Simulation summary

| Compound | Symmetry | Theory | Remark | Formation energy [eV/atom] | expt. |
|---|---|---|---|---|---|
| tetragonal Au$_{4}$Cu | No. 139 | LDA | doubtful: it includes the strain energy of another functional's geometry | -0.01 | - |
| monoclinic Sb$_{6}$S$_{2}$Te$_{7}$ | No. 12 | PET-MAD-S 1.6+D3(BJ) (machine-learned potential) | - | -0.16 | - |
| MgPd2Cu | Fm-3m | MACE-MPA-0 (machine-learned potential) | - | -0.48 | - |
| tetragonal Yb$_{2}$PdPt$_{5}$ | No. 139 | r²SCAN | - | -0.82 | - |
| orthorhombic ordered Mg$_{0.25}$Cd$_{0.75}$O | No. 65 | LDA | doubtful: it includes the strain energy of another functional's geometry | -1.54 | - |
| Mo2VSe6 | Cm | PET-OMat-S (machine-learned potential) | doubtful: it includes the strain energy of another functional's geometry | -0.68 | - |
| beta-cristobalite silica | No. 122 | RPA@r²SCAN | - | -3.04 | SiO2 (α): formation enthalpy = -910.7 kJ/mol (single crystal, 298.15 K, calorimetry) |
| rhombohedral AgSnBi | No. 166 | MACE-MPA-0 (machine-learned potential) | - | 0.04 | - |
| orthorhombic ordered Ta$_{0.5}$Nb$_{0.5}$Ni | No. 74 | HSE06 | - | -0.19 | - |
| Co3Cu | R-3m | AM05 | doubtful: it includes the strain energy of another functional's geometry | 0.08 | - |
| orthorhombic WRhPt | No. 44 | r²SCAN | - | -0.31 | - |
| W5Mo | P4/mmm | MACE-MPA-0 (machine-learned potential) | - | 0.00 | - |